Calculated properties

When a single Mo atom adsorbed on the Cu(100) surface at 1/4 ML I coverage is calculated with r²SCAN+rVV10 (remark: the added element's arrangement is assumed), the shortest interatomic distance to Cu at the equilibrium adsorption site (lowest in energy) is 2.73 Å, the z<sub>ad</sub> − z<sub>top</sub>(clean) at the lowest-energy site is -0.01 Å, the Bader charge at the lowest-energy site is 0.87 e and the adatom local spin magnetic moment, magnitude, by Hirshfeld analysis at the energetically most favorable site is 2.71 μB.